* corundum (Al2O3), niobium substituting for aluminum, charge +1, spin 1/2, about C1 symmetry, nucleus: Al with 6 O at 1.85 to 1.98 Å, 3.59 Å from the atom with the most spin: DFT-HSE06 (remark: the isotropic part lacks core polarization) ²⁷Al isotropic hyperfine coupling constant 12.4 MHz, ²⁷Al dipolar hyperfine coupling b (A_∥ = a_iso + 2b) 1.02 MHz
* AlN, lithium–yttrium defect pair (Li_Al–Y_Al), charge -1, spin 1/2, about Cs symmetry, nucleus: Al with 4 N at 1.84 to 1.91 Å, 1.84 Å from the atom with the most spin, mean of 2 alike: DD-PBE0 on HSE06 geometries (remark: the isotropic part lacks core polarization) ²⁷Al isotropic hyperfine coupling constant -25.4 MHz, ²⁷Al dipolar hyperfine coupling b (A_∥ = a_iso + 2b) 0.87 MHz